First-principles data

1. Pd₄Pt₂Zn in #12: DFT (r2SCAN) ε2 at 3 eV excluding the intraband (Drude) term 11, ε2 at 5 eV excluding the intraband (Drude) term 4.7